OH-terminated α-cristobalite SiO$_2$(101) with 4.9 single Si-OH groups per nm², band of the bend of OH bonded to La and Si (mixed with the antisymmetric Si-O stretch of O bonded to La and two Si; the highest in wavenumber of 3 such; one mode per cell) at the reacting site after the step La-O-H* + HfCl4 → La-O-HfCl3* + HCl (earlier: LaCp3 binds at O-H and loses Cp as CpH, then H2O replaces the grafted group's Cp with OH, releasing CpH (twice)), 1.6 nm² cell by r²SCAN+rVV10 (remark: not checked against measurements; the product may have lower forms) → infrared intensity I$_⊥$ (per cell, field perpendicular to the surface plane) 120 km/mol